rhombohedral MoS₂, +0.75% (0001) biaxial strain
functional: HSE06@PBE
computed direct band gap: 2.177 eV

TaTi (Cmmm), +2% (001) biaxial strain
functional: SevenNet-0 (machine-learned potential)
volume per atom: 17.8 Å³ per atom